Computed values

| Formula | Case | Method | Remark | E_f (q = +1) [eV] | E_f (q = 0) [eV] |
|---|---|---|---|---|---|
| amorphous O0.6667Si0.3333 | Li interstitial defect, mean over sites, Fermi level at the valence band's top, against bcc Li | r2SCAN meta-GGA | the same calculation in HSE06 failed its lab check; a learned potential made the glass | -4.77 | 0.92 |